Calculated properties

| Crystal | Space group | System | Method | Remark | Result |
|---|---|---|---|---|---|
| diamond-cubic Ge | Fd-3m | - | HSE06 | - | calculated band gap 0.29 eV |
| ordered Zr$_{0.75}$Ti$_{0.25}$O$_{2}$ | #38 | uniaxially strained by -1% along [100] | rigid-ion Morse (force field) | doubtful | volume 10.8 Å³/atom |